crystal & space group & theory & result \\
\hline
orthorhombic Pb2HfO4 & Aea2 & r²SCAN & V/N 16 Å³ per atom \\
triclinic CsC8Te & P-1 & r2SCAN+rVV10 & V/N 17 Å³ per atom \\
SnTaS3 & P-1 & r2SCAN+rVV10 & highest magnetic moment on any atom 0.27 μ_B; magnetic polarization J 0.00 T; absolute DOS spin polarization at EF 0.00 %; E(lowest non-FM order) − E(FM) -10 meV per magnetic atom \\
Ta7WSi16 & P3121 & PBEsol & modulus of rigidity (G) 153 GPa; modulus of elasticity 366 GPa \\